DFT results

Au3Ag in Pmm2
functional: r2SCAN
remark: without LO-TO splitting
highest zone-center phonon frequency: 150 cm-1

Cs2KInBr3Cl in Pm
functional: r2SCAN
mean electronic relative permittivity: 2.914
long-wavelength refractive index (mean over directions): 1.707

HfZr3C in Pm-3m
functional: PBEsol
formation energy: -0.3 eV/atom

Sr2CdSb2 in Cmc21, -1% uniaxial strain along [001]
functional: HSE06
lattice constant a: 4.778 Å
lattice constant b: 17.99 Å
lattice constant c: 7.887 Å
density: 5.204 g/cm³
mean distance to the nearest neighbour: 3.066 Å
shortest distance from Sb to its first shell of neighbours: 2.874 Å